First-principles data

- PtPdSi₂(100) slab (space group Pmn2₁), 7.1 Å film: AM05 calculated Eg 0.00 eV
- LaSi₂TaO₈ (space group I-4m2): SevenNet-0+D3(BJ) (machine-learned potential) elastic stiffness c44 49.55 GPa